Computed values

ordered RuGe0.5Si0.5 (#4) by PBEsol => mean atomic volume 13 A^3/atom
Na5LiF6 (#12), uniaxially strained by -1.5% along [100] by PBE => lattice parameter a 16.66 Å, unit cell dimension b 3.268 Å, length of lattice vector c 5.654 Å, crystallographic density Dx 2.694 g/cc, average nearest-neighbour interatomic distance 2.249 Å, smallest first-neighbour distance of fluorine 2.166 Å
Pt10AuAlP2 (#47), (001) plane strained biaxially by +0.75% by PBE => mean atomic volume 16 A^3/atom
RuN (P-62m), on the lattice of TaN by PBEsol => electronic DOS in a window of about ±0.2 eV centered on the Fermi energy 1.078 states/eV per atom, DOS spin polarization near EF 8.09 %, largest atomic spin magnetic moment 0.468 Bohr magnetons
RuO4 (#218) by rev-vdW-DF2 => mean atomic volume 15 A^3/atom
BaSrHfZrO6 (P2/m) by HSE06@PBE => computed band gap 5.2 eV
ordered Sn0.5Si0.25Ge0.25O2 (#47), (001) plane strained biaxially by -0.5% by PBEsol => electron effective mass m* 0.23 m₀
TiNbC2 (#123), pressure: 3 GPa by PBE => electronic DOS in a window of about ±0.2 eV centered on the Fermi energy 0.322 states/eV per atom, average Fermi velocity 6.248 10⁵ m/s
Cu3AuBr4 (#139) by PET-OMAD-S (machine-learned potential) => lowest zone-center optical phonon frequency (negative if imaginary) -49.57 cm⁻¹
Fe2CoNi (#123), uniaxially strained by +1% along [001] by PBEsol => electronic DOS in a window of about ±0.2 eV centered on the Fermi energy 1.199 states/eV per atom, average Fermi velocity 2.285 10⁵ m/s, DOS spin polarization near EF -76.19 %, largest atomic spin magnetic moment 2.667 Bohr magnetons, energy relative to the unstrained structure 0.208 meV per atom, stress along the uniaxial loading direction (positive for tension) 0.661 GPa
ordered AgAl0.5Ga0.5Se2 (#40) by PBE => crystallographic density Dx 5.043 g/cc, average nearest-neighbour interatomic distance 2.457 Å, lattice parameter a 8.398 Å, unit cell dimension b 8.497 Å, length of lattice vector c 11.60 Å
ordered Sc0.5In0.5N (#166) by PET-OMAD-S (machine-learned potential) => C44 82.28 GPa